* product-side complex Cu(acac)Cl···BCl2OC(CH3)(CHC(CH3)(O)) formed in the gas-phase ligand exchange of Cu(acac)2 with BCl3, doublet; acac: acetylacetonate: ωB97X-D3(BJ) B-O bond distance (bond that forms during the reaction) 1.47 angstrom, Mayer bond order of the B–O bond formed in the reaction 1.92
* first transition state in the aqueous cleavage of the B-O bond of B(OH)2-OSi(OH)3 (a cluster model of borosilicate glass) by F⁻, no further explicit waters, etchant at 1 mol/L, associative path; at this point: B-F forms: B3LYP-D4/C-PCM B–O(leaving group) distance 1.397 angstrom, absolute value of the imaginary frequency 224 cm-1, interatomic distance r(B-F) for the developing bond 2.110 angstrom, angle between the forming bond and the leaving-group bond 97 deg